Computed values

Mn2Co3Ga (Cmmm); PBEsol; crystal density: 8.840 g/cm³; mean nearest-neighbour distance: 2.422 Å; unit-cell parameter a: 3.946 Å; b-axis length: 11.86 Å; c: 2.861 Å; average nearest-neighbor distance at the 14-coordinate Ga site: 2.607 Å
TiSiO4 (P21); HSE06; crystal density: 2.137 g/cm³; mean nearest-neighbour distance: 1.688 Å; unit-cell parameter a: 5.309 Å; b-axis length: 5.409 Å; c: 15.15 Å; lattice angle β of the conventional cell: 89.94 °
Zr2CoZn (P4/mmm); r2SCAN (remark: not the ground state; doubtful); crystal density: 7.458 g/cm³; mean nearest-neighbour distance: 2.785 Å; unit-cell parameter a: 3.243 Å; c: 6.495 Å; average nearest-neighbor distance at the 14-coordinate Zr site: 2.997 Å
CuCo5 (Cmmm); r2SCAN; crystal density: 9.062 g/cm³; mean nearest-neighbour distance: 2.441 Å; unit-cell parameter a: 3.610 Å; b-axis length: 10.06 Å; c: 3.616 Å; average nearest-neighbor distance at the 12-coordinate Cu site: 2.506 Å